Calculated properties

formula, space group, theory, result
TiNbPd6 intermetallic, "P4/mmm, no. 123", r²SCAN, largest magnetic moment from the spin density integrated over an atomic sphere 0.61 μB
Co6Ga5Al intermetallic, "Cmmm, no. 65", r²SCAN, largest magnetic moment from the spin density integrated over an atomic sphere 0.70 μB
BiMnS2Br, "C2/m, no. 12", r²SCAN, largest magnetic moment from the spin density integrated over an atomic sphere 4.39 μB
ZrVAt6, "P-31m, no. 162", r2SCAN+rVV10, largest magnetic moment from the spin density integrated over an atomic sphere 2.56 μB
niobium manganese phosphide Nb2Mn12P7, "P-6, no. 174", r²SCAN, largest magnetic moment from the spin density integrated over an atomic sphere 3.39 μB
MgFeTi(PO4)3, "R3c, no. 161", r2SCAN+U, largest magnetic moment from the spin density integrated over an atomic sphere 4.00 μB; mean spin-splitting energy over the uppermost 1 eV of the occupied bands 0.006 eV; average spin splitting in the lowest 1 eV of unoccupied states 0.003 eV; total energy of the lowest non-AM ordering minus that of the lowest AM ordering 5.7 meV per magnetic atom
TaFeCoAl intermetallic, "F-43m, no. 216", r²SCAN, largest magnetic moment from the spin density integrated over an atomic sphere 1.37 μB
chromium vanadium fluoride CrVF5, "C2/c, no. 15", r2SCAN+U, largest magnetic moment from the spin density integrated over an atomic sphere 3.10 μB; total energy of the lowest non-AM ordering minus that of the lowest AM ordering -8.6 meV per magnetic atom